MgZn$_{2}$O$_{3}$ (100) (space group Cmc2$_{1}$, No. 36), 9.7 Å slab
functional: SevenNet-0+D3(BJ) (machine-learned potential)
γ$_{surf}$: 1.2 J m-2

NaPd$_{3}$ (100) (space group I4/mmm, No. 139), 5.9 Å slab
functional: PBEsol
γ$_{surf}$: 1.0 J m-2

W$_{6}$Cr$_{7}$ (10-11) (space group R-3m, No. 166), 8.2 Å slab
functional: PET-OMat-S (machine-learned potential)
γ$_{surf}$: 3.2 J m-2

ordered Mo$_{0.5}$W$_{0.5}$Si$_{2}$ (100) (space group P4/nmm, No. 129), 9.7 Å slab
functional: PET-MAD-S 1.6 (machine-learned potential)
γ$_{surf}$: 2.9 J m-2

CoFe (100) (space group C2/m, No. 12), 12.7 Å slab
functional: PBE
γ$_{surf}$: 2.5 J m-2

In$_{2}$GaAlSb$_{4}$ (010) (space group Cm, No. 8), 9.1 Å slab
functional: PET-OMAD-S+D3(BJ) (machine-learned potential)
γ$_{surf}$: 0.7 J m-2

Li$_{2}$VAlO$_{4}$ (100) (space group Pmmn, No. 59), 4.0 Å slab
functional: PBEsol
γ$_{surf}$: 0.7 J m-2

ordered ZnS$_{0.8}$Se$_{0.2}$ (100) (space group Imm2, No. 44), 3.8 Å slab
functional: PBEsol
γ$_{surf}$: 0.4 J m-2